Task: estimate the SevenNet-l3i5 (machine-learned potential) result for MgSnZn8O10 [P-4].
Answer: B0 116 GPa

Task: estimate the MACE-MPA-0 (machine-learned potential) result for HfV2TiO8 [Pm, no. 6].
Answer: B0 77 GPa

Task: estimate the PET-OMat-S (machine-learned potential) result for tantalum arsenide [I41md, no. 109].
Answer: B0 175 GPa

Q: What does PET-OMat-S+D3(BJ) (machine-learned potential) give for GaAl2As2Sb [P3m1, no. 156]?
A: The B0 is 62 GPa.

Task: estimate the r2SCAN+D3(BJ) result for HfGeZrTiO8 [P2].
Answer: B0 196 GPa

Task: estimate the SevenNet-l3i5 (machine-learned potential) result for K3TlCl4 [Pm-3m, no. 221].
Answer: B0 17 GPa

Q: What does MACE-MPA-0 (machine-learned potential) give for LaTeO [Cmce, no. 64]?
A: The B0 is 63 GPa.

Task: estimate the rigid-ion Morse (force field) result for CaMgCr4O8 [F-43m, no. 216] (remark: not the ground state).
Answer: B0 172 GPa

Q: What does MACE-MPA-0 (machine-learned potential) give for WGeSi [Cm, no. 8]?
A: The B0 is 230 GPa.

Task: estimate the PET-OMat-S (machine-learned potential) result for Al6As2PSb3 [Cm, no. 8].
Answer: B0 57 GPa

Task: estimate the PBEsol result for Ag2In2TeSe3 [Fmm2].
Answer: B0 51 GPa

Q: What does PET-OMat-S (machine-learned potential) give for RuNiGeSi [P21, no. 4]?
A: The B0 is 176 GPa.